Computed values

At the LDA level, tetragonal Sc2PtAl4Pb2 [I4/mmm, No. 139] shows a density of states within about 0.2 eV of the Fermi energy of 0.404 states/eV per atom.

According to r2SCAN, orthorhombic Nb3V3Fe2 [Fmmm, No. 69] (Fmmm-type order, 75% pairs of dissimilar atoms) has a density of states within about 0.2 eV of the Fermi energy of 0.602 states/eV per atom.

According to r2SCAN, rhombohedral SnGe4 [R-3m, No. 166] has a density of states within about 0.2 eV of the Fermi energy of 0.095 states/eV per atom.

At the HSE06 level, InTe [Fm-3m] shows a density of states within about 0.2 eV of the Fermi energy of 0.431 states/eV per atom and a Fermi velocity averaged over the Fermi surface of 10.64 10⁵ m/s.

According to PBEsol, Co3RuNi4 [P4/mmm] has a density of states within about 0.2 eV of the Fermi energy of 1.320 states/eV per atom, a degree of spin polarisation around E_F of -55.42 % and a maximum local spin moment of 1.706 Bohr magnetons.

According to r2SCAN+D3(BJ), rhombohedral TaVS2Se2 [R3m, No. 160] (fixed TaMoS2Se2 cell) has a density of states within about 0.2 eV of the Fermi energy of 0.435 states/eV per atom, a degree of spin polarisation around E_F of 6.78 % and a maximum local spin moment of 1.096 Bohr magnetons.

At the MS2 level, rhombohedral LiIrSn2O6 [R3, No. 146] (fixed LiIrPb2O6 cell) shows a density of states within about 0.2 eV of the Fermi energy of 0.422 states/eV per atom.

At the PBEsol level, orthorhombic BaPd2Zn5 [Immm, No. 71] shows a density of states within about 0.2 eV of the Fermi energy of 0.440 states/eV per atom.